Formula & System & Theory & Remark & Base-10 logarithm of the equilibrium fractional coverage of the intact adsorbate at 250 °C, without reactions \\
\hline
amorphous Si3N4 with 4.3×10¹⁴ cm⁻² NH2 and 4.3×10¹⁴ cm⁻² NH & bis(ethylcyclopentadienyl)ruthenium adsorbed on a full inhibitor layer of acetic acid (bound by AcOH + NH2* → C2H3O2* + NH3; 4.3 per nm²), less one molecule per cell,, 1.16 nm² cell, gas at 10 Pa & transition-state theory on optB88-vdW//r2SCAN+rVV10 & not checked against measurements; one patch of a glass that a learned potential made; the slab has a lower form; with estimated vibrations & -4.1 \\
methylated amorphous SiO2 (a model of SiOCH), with 2.8 Si-CH3 and 1.4 OH per nm² & benzenethiol adsorbed, 1.45 nm² cell, gas at 10 Pa & transition-state theory on ωB97M-V//r2SCAN+rVV10 & not checked against measurements; one patch of a glass that a learned potential made; the slab may have a lower form & -5.3 \\
amorphous HfO2 film surface with an areal OH density of 6.7/nm² & (cyclopentadienyl)tris(dimethylamido)hafnium adsorbed on a full inhibitor layer of CF3COOH (bound by CF3COOH + OH* → C2O2F3* + H2O; 4.2 per nm²), 1.19 nm² cell, gas at 10 Pa & transition-state theory on r2SCAN+rVV10 & not checked against measurements; one patch of a glass that a learned potential made; with estimated vibrations & -8.8 \\
clean Ru(0001) & (cyclopentadienyl)tris(dimethylamido)hafnium adsorbed on a full inhibitor layer of bis(dimethylamino)dimethylsilane (bound by SiMe2(NMe2)2 → SiC6H17N2* + ½ H2; 1.9 per nm²), less one molecule per cell,, 1.57 nm² cell, gas at 10 Pa & transition-state theory on rev-vdW-DF2//r2SCAN+rVV10 & not checked against measurements; with estimated vibrations & -4.5 \\
bare Cu(111) & HfI4 adsorbed, 0.88 nm² cell, gas at 10 Pa & transition-state theory on r2SCAN+rVV10 & - & 0.0 \\
amorphous Al2O3 film surface with an areal OH density of 7.2/nm² & MoO2Br2 adsorbed, 1.11 nm² cell, gas at 10 Pa & transition-state theory on rev-vdW-DF2//r2SCAN+rVV10 & not checked against measurements; includes a surface proton's move; one patch of a glass that a learned potential made; the slab has a lower form & -1.9 \\
clean W(110) & bis(tert-butylimido)bis(dimethylamido)molybdenum adsorbed on a full inhibitor layer of butanethiol (bound by BuSH → C4H9* + S* + ½ H2; 2.7 per nm²), 1.48 nm² cell, gas at 10 Pa & transition-state theory on optB88-vdW//r2SCAN+rVV10 & not checked against measurements; the inhibitors move aside, over an unknown barrier; with estimated vibrations & -5.8 \\
bare (100) face of TiN & RuO4 adsorbed on a full inhibitor layer of butylamine (bound by BuNH2 → C4H10N* + ½ H2; 5.6 per nm²), less one molecule per cell,, 1.78 nm² cell, gas at 10 Pa & transition-state theory on rev-vdW-DF2//r2SCAN+rVV10 & not checked against measurements; the adsorbed precursor has a lower state, perhaps behind a barrier; with estimated vibrations & 0.0 \\